DFT results

According to PBEsol ΔSCF on HSE06 geometries, a Si atom (bonded to 1 H at 1.69 Å and 4 Si at 2.34 to 2.49 Å; bonded to the added H; 7.8 Å into the Si from the interface) at interstitial H (charge -1; 8.9 Å into the Si from the interface) in a stack of SiO2 film on the Si(001) substrate in model 3 (remark: atoms' shifts narrowly missed their lab check; one small model of the interface; the frozen core made Si's shifts 12% too large in test molecules) has a Si 2p CLS vs. the average BE inside defect-free Si of -0.42 eV, an initial-state contribution to the Si 2p core-level shift relative to the mean line position inside the defect-free Si of -0.44 eV and a final-state shift ΔE_FS(Si 2p) from the mean line inside defect-free Si of 0.02 eV.
At the r2SCAN ΔSCF on HSE06 geometries level, a Si atom (bonded to 2 O at 1.62 to 1.66 Å and 2 Si at 2.43 to 2.48 Å; 4.4 Å from the defect's centre; 0.5 Å into the Si from the interface) at interstitial H (charge +1; 0.9 Å into the Si from the interface) in a stack of Si4O5N2 on (001) silicon (remark: atoms' shifts narrowly missed their lab check; one small model of the interface; the frozen core made Si's shifts 12% too large in test molecules) shows a Si 2p core-level shift (CLS) referenced to the same atom in the defect-free cell of 0.26 eV.
At the HSE06 ΔSCF on r2SCAN geometries level, the nitrogen-arsenic pair (N_{i}–As_{Si}) in diamond cubic Si in Fd-3m (charge 0, atom: Si with 3 Si at 2.35 to 2.37 Å and 1 As at 2.42 Å, 2.4 Å from the defect) (remark: such values missed their lab check; one k-point can split like atoms by about 0.3 eV; the frozen core may make Si's shifts 10 to 20% too large) shows a Si 2p XPS chemical shift relative to the defect-free host of 0.37 eV.
According to HSE06 ΔSCF, a Si atom (bonded to 3 C at 1.88 to 1.89 Å and 1 Si at 2.15 Å; bonded to the added Si; 5.7 Å into the 4H-SiC from the interface at the Si face (0001) of 4H-SiC) at Si on C's site (charge 0; 6.4 Å into the 4H-SiC from the interface at the Si face (0001) of 4H-SiC) in a stack of SiO2/4H-SiC (polar faces) (remark: atoms' shifts narrowly missed their lab check; one small model of the interface; the frozen core made Si's shifts 12% too large in test molecules) has a Si 2p core-level shift (CLS) referenced to the same atom in the defect-free cell of -0.74 eV.
At the r2SCAN ΔSCF on HSE06 geometries level, a Si atom (bonded to 3 O at 1.62 to 1.67 Å and 1 Si at 2.51 Å; 1.4 Å from the defect's centre; 2.4 Å into the amorphous SiO2 from the Si/SiO2 interface at the channel's upper face) at an O vacancy (charge 0; 2.2 Å into the amorphous SiO2 from the Si/SiO2 interface at the channel's upper face) in a stack of HfO2/SiO2/Si(001) (remark: atoms' shifts narrowly missed their lab check; one small model of the interface; the frozen core made Si's shifts 12% too large in test molecules) shows a Si 2p core-level shift (CLS) referenced to the same atom in the defect-free cell of -0.72 eV.
According to PBEsol ΔSCF on r2SCAN geometries, interstitial F next to interstitial F in 4H-SiC in P63mc (4H polytype, charge 0, atom: Si with 2 F at 1.67 to 1.86 Å and 3 C at 1.86 to 1.91 Å, 1.7 Å from the defect) (remark: such values missed their lab check; the frozen core may make Si's shifts 10 to 20% too large) has a Si 2p core-level shift relative to the same site in the perfect crystal of 1.07 eV and a Si 2p BE shift referenced to the mean over Si sites in the pristine host of 1.09 eV.
According to r2SCAN ΔSCF, the oxygen-carbon pair (O_{N}–C_{Si}) in β-N4Si3 (charge -1, on the N site with 3 Si at 1.73 to 1.74 Å, atom: Si with 1 O at 1.63 Å and 3 N at 1.72 to 1.73 Å, 1.6 Å from the defect) (remark: such values missed their lab check; the frozen core may make Si's shifts 10 to 20% too large) has a Si 2p XPS chemical shift relative to the defect-free host of -0.21 eV, an initial-state contribution to the Si 2p core-level shift relative to the perfect crystal of -0.35 eV and a final-state term of the Si 2p CLS (referenced to the defect-free bulk) of 0.14 eV.
At the PBEsol ΔSCF on r2SCAN geometries level, a vacancy of O next to a vacancy of O in Si2N2O in Cmc21 (charge 0, atom: Si with 3 N at 1.75 to 1.76 Å, 1.4 Å from the defect) (remark: such values missed their lab check; the frozen core may make Si's shifts 10 to 20% too large) shows a Si 2p XPS chemical shift relative to the defect-free host of -0.45 eV.